Computed values

Task: estimate the r2SCAN result for the Σ19 (331)[1-10] symmetric tilt grain boundary in rock-salt MgO.
Answer: shortest distance between two magnesium atoms 2.77 Å, minimum Mg–O interatomic distance 1.96 Å and shortest distance between two oxygen atoms 2.61 Å